Within rev-vdW-DF2, Hf(HN(CH3)2)N adsorbed on Hf/N-terminated HfN(100) (remark: this method missed its lab check; the program warned about an electronic state) is found to have a formation energy ΔEf with respect to solid hafnium and gaseous CH4, NH3 and H2 of 1.04 eV.
Mo(110) with adsorbed CHCHCHCHCHO was studied in rev-vdW-DF2 (remark: this method missed its lab check), where its reaction energy to form it from the gases CH4, H2O and H2 equals 2.87 eV.
near-interface oxygen vacancy in a-SiO2/a-InGaZnO4 (distance to interface 1 = 1.3 Å, in a-InGaZnO4, neighbors 1 × Ga, 2 × In, EF − E_VBM(a-InGaZnO4) = 0, μ from the O2 molecule) was studied in HISS (remark: one site in one model; not converged with the cell's size; not checked against measurements), where its defect formation energy in charge state 0 equals 4.05 eV.
Within HSE06 (relaxed in HSE06), N on O's site in amorphous InGaZnO4 (cooled at 270 K/ps) (at an O site originally bonded to Zn at 1.87 Å, Zn at 1.98 Å, In at 2.08 Å, In at 2.22 Å, Fermi level at the conduction band minimum, against ½N2 and ½O2) (remark: a learned potential made the glass; not checked against measurements, and a related check on crystals missed; one site in one model) is found to have a formation energy in charge state 0 of 4.97 eV and a formation energy in charge state -1 of 3.95 eV.
Within r2SCAN, interstitial F in a non-crystalline In-Ga-Zn mixed oxide (In:Ga:Zn = 1:1:2 by moles of metal) (fluoride site at q = -1, bond lengths F–Zn 2.27 Å, F–In 2.29 and 2.31 Å, Fermi level at the CBM, relative to ½F2) (remark: a learned potential made the glass; not checked against measurements; one site in one model) is found to have a formation energy in charge state -1 of -3.26 eV.
interstitial hydrogen in amorphous In2O3 (mean over 3 sites with 1 In around the site, Fermi level at the conduction band minimum, against ½H2) was studied in HSE06 (remark: a learned potential made the glass; not checked against measurements), where its DFE in charge state -1 (hydride only in charge state -1) equals 1.46 eV.
Pt(111) with adsorbed CH3CH2C was studied in r2SCAN+rVV10//rev-vdW-DF2 (remark: the same calculation in rev-vdW-DF2 missed its lab check), where its formation energy ΔEf with respect to gaseous CH4 and H2 equals 1.37 eV.
Cl on O's site in amorphous In-Ga oxide (In:Ga = 1:1) (mean over sites, Fermi level at the conduction band minimum, against ½Cl2 and ½O2) was studied in HSE06 (relaxed in HSE06) (remark: a learned potential made the glass; not checked against measurements; some of its traps are shallow in r2SCAN, and may ionise in a larger cell), where its formation energy in charge state -1 equals 3.61 eV.
Ru(10-11) with adsorbed CCHC(C)CO was studied in rev-vdW-DF2 (remark: this method missed its lab check), where its reaction energy to form it from the gases CH4, H2O and H2 equals 5.32 eV.
Within HSE06, interstitial F in amorphous In-Ga oxide (In:Ga = 1:2) (mean over 3 sites with 2 In + 1 Ga around the defect's anion, Fermi level at the conduction band minimum, against ½F2) (remark: a learned potential made the glass; not checked against measurements) is found to have a formation energy in charge state -1 of -3.19 eV.
Within HSE06, N on O's site in amorphous In-Ga-Zn oxide (In:Ga:Zn = 1:4:1) (at an O site originally bonded to Ga at 1.80 Å, Ga at 1.81 Å, Ga at 2.03 Å, Fermi level at the conduction band minimum, against ½N2 and ½O2) (remark: a learned potential made the glass; not checked against measurements, and a related check on crystals missed; a single hole may be bound too weakly; one site in one model) is found to have a formation energy in charge state 0 of 4.71 eV.
Cp adsorbed on N-terminated ε-TaN(10-11) was studied in rev-vdW-DF2 (remark: this method missed its lab check), where its formation energy ΔEf with respect to gaseous CH4 and H2 equals 3.66 eV.
Al(CH3)2Cp adsorbed on Al/Sc-terminated Al3Sc(111) was studied in RPBE//rev-vdW-DF2 (remark: the same calculation in rev-vdW-DF2 missed its lab check), where its formation energy (against Al(CH3)2Cp(g)) equals 0.02 eV and its formation energy relative to Al(s), CH4(g) and H2(g) equals 7.83 eV.
Ir(111) with adsorbed CH3CH(CH2)OH was studied in optB88-vdW//rev-vdW-DF2 (remark: the same calculation in rev-vdW-DF2 missed its lab check), where its reaction energy to form it from the gases CH4, H2O and H2 equals 1.53 eV.
CH3C(CH2)(CH3)N adsorbed on Si-terminated t-WSi2(112) was studied in rev-vdW-DF2 (remark: this method missed its lab check), where its reaction energy to form it from the gases CH4, NH3 and H2 equals 1.79 eV.
H interstitial near the amorphous ZrO2/amorphous Al2O3 interface (5.8 Å from interface 2 in a-ZrO2, bonded to 1 O for q = +1 and to 2 Zr for q = -1, EF at the VBM of a-ZrO2, relative to H2 molecules) was studied in r2SCAN (remark: one site in one model; the H stays a proton, with its electrons on the stack's own atoms; not checked against measurements), where its defect formation energy in charge state 0 equals 1.00 eV.